First-principles data

Formula, Case, Functional, Remark, log10 of the pseudo-first-order rate constant in s⁻¹ at 100 Pa of co-reactant and 200 °C, log10 of the pseudo-first-order rate constant in s⁻¹ at 100 Pa of co-reactant and 300 °C, log10 of the pseudo-first-order rate constant in s⁻¹ at 100 Pa of co-reactant and 400 °C
gas-phase reaction Ge(hmds)2 + HF → GeF(hmds) + SiMe3(NHSiMe3), hmds: bis(trimethylsilyl)amido, transition-state theory on PBE0-D3(BJ), not checked against measurements; the reactants first form a complex; the barrier from the reactants' complex may be much higher, 4.0, 3.7, 3.5
the gas-phase reaction Mo(MeCp)(CO)2(NO) + H2 → MoH(CO)2(NO) + MeCpH, -, transition-state theory on CCSD(T)//PBE0-D3(BJ), not checked against measurements; the saddle lies below the separated products; oxidative addition wasn't searched, -24.7, -18.5, -14.8
gas-phase reaction MoOF3 + SiH4 → Mo(O)HF2 + SiH3F, -, transition-state theory on ωB97M-V//PBE0-D3(BJ), not checked against measurements, -0.1, 0.3, 0.6
gas-phase reaction MoCl4(PMe3)2 + NH3 → MoCl3(NH2)(PMe3)2 + HCl, -, transition-state theory on PBE0-D3(BJ), not checked against measurements; the saddle lies below the separated products; a lower saddle may have been missed; the barrier from the reactants' complex may be much higher, -4.0, -3.1, -2.4